DFT results

Task: estimate the r2SCAN+rVV10, with faces that a learned potential relaxed and DFT didn't result for monoclinic Ba5O15Ti4 (No. 12).
Answer: formation energy of a 5 nm nanoparticle from MLIP-relaxed slabs (no DFT relaxation) -3.031 eV atom⁻¹

Task: estimate the r2SCAN result for hexagonal Fe3Mn3Ni2Ti4 (No. 187).
Answer: bulk modulus 121 GPa